With PBEsol on rescaled r2SCAN geometries, we obtain for the Mo-Cl complex formed by replacing two Cu atoms with one Mo and one Cl in copper (Cu) (Fm-3m) (supercell with 108 lattice sites) (remark: the same calculation in r2SCAN missed its lab check on indium's pairs in Cu and Ag) a binding energy (of the most stable configuration found, positive if they attract) of 0.114 eV.